Calculated properties

| Crystal | Symmetry | System | Method | Remark | Substitution energy E_sub [eV] |
|---|---|---|---|---|---|
| L21 TiCu2Al | - | substitutional germanium impurity at the titanium site, 1/8 substitution | PBEsol | - | 1.46 |
| Ag3Te2 | P2 | substitutional lithium impurity at the silver site (10-fold site), 1/18 substitution | PET-OMat-S (machine-learned potential) | - | -1.25 |
| TaNbN | P-3m1 | substitutional zirconium impurity at the niobium site, 1/8 substitution | LDA | doubtful: it includes the strain energy of another functional's geometry | -0.72 |
| Ti5V7 | P-3m1 | Zr substituting for Ti (next to 6 V), 1 in 15 | r2SCAN | - | 0.10 |
| SrCa3Zn2 | P4mm | Au substituting for Zn (next to 4 Ca and 4 Sr), 1 in 8 | PBEsol | - | -1.14 |
| Y5HfP6 | C2/m | substitutional sulfur impurity at the phosphorus site (site 1 of 2), 1/18 substitution | MACE-MPA-0 (machine-learned potential) | - | -1.00 |
| In2Ga5Sb7 | Cm | substitutional arsenic impurity at the antimony site (site 3 of 7), 1/21 substitution | PBEsol | - | -0.36 |
| Cs2BaCd2Se4 | C2/m | Sb substituting for Se (3-fold site), 1 in 12 | r2SCAN+D4 | doubtful: it includes the strain energy of another functional's geometry | 2.43 |
| LaIr2B2N | I4/mmm | substitutional sulfur impurity at the nitrogen site, 1/5 substitution | BEEF-vdW | - | 0.69 |
| Fe2Pd9Bi | P4/mmm | substitutional platinum impurity at the palladium site (site 2 of 4), 1/18 substitution | SevenNet-l3i5 (machine-learned potential) | - | -0.27 |
| ScCu4Al | F-43m | Ga substituting for Al, 1 in 4 | PBEsol | - | 0.10 |
| rocksalt chromium(III) nitride | Fm-3m | substitutional platinum impurity at the chromium site, 1/16 substitution | r2SCAN | not the ground state | 4.11 |
| Mg2PdBi | P4/mmm | substitutional lithium impurity at the magnesium site, 1/16 substitution | r2SCAN+SOC | doubtful: it includes the strain energy of another functional's geometry | -0.07 |
| ScVAu4 | P4/mmm | substitutional zinc impurity at the gold site (next to 5 Au, 4 Sc and 1 V), 1/16 substitution | PBEsol | - | 0.59 |
| BaScAs | P4/nmm | Sb substituting for As, 1 in 8 | TM | - | 0.56 |
| Ti3Cu4Al | Pmm2 | substitutional germanium impurity at the aluminum site, 1/4 substitution | r2SCAN | - | 0.14 |